SrCeGd11Cu3O24 (P1) by HSE06 hybrid DFT → V/N 14 A^3/atom
NaNbTe₂ (P6₃/mmc) by r2SCAN meta-GGA → incompressibility 50 GPa
Hf₂Ru₅Ga₂ (P-3m1), (01-16) slab by r2SCAN meta-GGA → electron work function 4.5 eV
GeSiO₄ (P2₁) by r2SCAN meta-GGA → G 32 GPa, Young's modulus of elasticity 60 GPa
monoclinic LiVO3 (C2/c) by r2SCAN meta-GGA → V/N 12 A^3/atom
YFe₂O₅ (Pmmn) by r2SCAN+U → maximum on-site magnetic moment 3.54 μ_B, volume magnetization μ0M 0.00 T, E(lowest non-FM order) − E(FM) -9 meV per magnetic atom
AlIrTa2O8 (Cmm2) by HSE06 hybrid DFT → calculated lowest direct bandgap 3.04 eV, volumetric mass density 9.17 g/cm³, decomposition energy ΔEd (compound minus competing phases) 33 meV per atom
Pt3AgSn4 (P63/mmc) by r2SCAN meta-GGA → G 41 GPa, Young's modulus of elasticity 111 GPa
ScNi₄Si (Cmmm) by r2SCAN meta-GGA → incompressibility 184 GPa
Ta₂NiPt₃ (Pmm2) by r2SCAN meta-GGA → calculated band gap 0.0 eV
SnGe₉ (I-4), (130) slab by r2SCAN+rVV10 → surface energy σ 1.2 J/m²
BeAl₂SnN₄ (Cm), (001) slab by r2SCAN meta-GGA (remark: may be polar) → surface energy σ 2.0 J/m²
YAlI6 (Fdd2) by r2SCAN+rVV10 → formation energy from the elements -1.1 eV atom⁻¹
TaW₃B₄ (Imm2) by r2SCAN meta-GGA → net magnetic moment μ 0.0 μB/atom
Sr₄GeSi₃O₈(OH)₈ (C2) by r2SCAN meta-GGA → formation energy from the elements -2.3 eV atom⁻¹
Ac₂S₃ (Pnma), (100) slab by HSE06, as a correction to r2SCAN → HSE06 electron affinity 4.24 eV, ionization energy of the lowest-energy surface (HSE06) 6.37 eV
(NO2)PF6 (Cmmm) by HSE06+D3 → calculated band gap 5.6 eV
SiO₂ (Pm-3m), Cu at an interstitial site by r2SCAN, against HSE06's band edges → donor ionisation energy (EC − ED) 5.73 eV, depth of the defect's deepest level from the nearer band edge 1.64 eV, acceptor CTL w.r.t. VBM 6.76 eV
Ba₁₆HgPt₇O₂₄ (Amm2), (100) slab by r2SCAN meta-GGA → surface energy σ 0.5 J/m²
Sc₅Hf₂Ta₃Os₁₀ (I4/mmm) by r2SCAN meta-GGA → G 125 GPa, Young's modulus of elasticity 317 GPa
KNaSr₂Ir₆Si₆ (P4mm) by r2SCAN+rVV10 → V/N 19 A^3/atom
Sc₃RuC₄ (Immm) by r2SCAN meta-GGA → net magnetic moment μ 0.0 μB/atom
NaVB2O6 (Cmc21) by r2SCAN meta-GGA → formation energy from the elements -2.5 eV atom⁻¹
AlHf₂SiSe₂ (P-4m2) by a learned potential, on a structure that the potential relaxed and DFT didn't → MLIP-relaxed volume (no DFT relaxation) 18.32 A^3/atom, ΔEf with both energy and relaxation from an ML potential instead of DFT -1.070 eV atom⁻¹, machine-learned force field energy above the hull of competing phases (MLFF-optimised geometry, not optimised by DFT) 23 meV per atom